Q: What does DFT (r2SCAN) give for PbHgSeTe (P3m1)?
A: The density is 6.780 g/cm³, the mean distance to the nearest neighbour is 2.832 Å, the lattice constant a is 4.503 Å, the lattice constant c is 17.13 Å and the mean distance from the Pb site to its 4 nearest neighbours is 3.084 Å.

Q: What does DFT (r2SCAN) give for NbO2 (Pa-3)?
A: The density is 6.429 g/cm³, the mean distance to the nearest neighbour is 2.065 Å, the lattice constant a is 5.053 Å and the mean distance from the Nb site to its 6 nearest neighbours is 2.065 Å.
Measurements on NbO2 (I41/a) find a density of 5.9 g/cm³ (X-ray).

Q: What does DFT (r2SCAN) give for Ca3MnCuO5 (Imm2)?
A: The density is 4.318 g/cm³, the mean distance to the nearest neighbour is 2.045 Å, the lattice constant a is 3.228 Å, the lattice constant b is 3.785 Å, the lattice constant c is 20.06 Å and the mean distance from Cu to its 4 nearest neighbours is 1.963 Å.

Task: estimate the DFT (r2SCAN) result for ZrSc3In2Al2 (I4mm).
Answer: density 5.115 g/cm³, mean distance to the nearest neighbour 2.999 Å, lattice constant a 4.394 Å, lattice constant c 17.14 Å, mean distance from Zr to its 12 nearest neighbours 3.080 Å and mean distance from Sc to its 12 nearest neighbours 3.085 Å